Computed values

Task: estimate the GGA-PBEsol result for hcp Cd (P63/mmc).
Answer: net magnetization 0.00 μB/atom

Q: What does r²SCAN give for Ta2Nb3Mo2 (I4/mmm)?
A: The net magnetization is 0.00 μB/atom.

Q: What does r²SCAN give for monoclinic Y$_{4}$Co$_{4}$Ga (C2/m) (remark: the magnetic order is undecided)?
A: The net magnetization is 0.37 μB/atom.

Task: estimate the r²SCAN result for Cu2GaAlSe4 (I-4).
Answer: net magnetization 0.00 μB/atom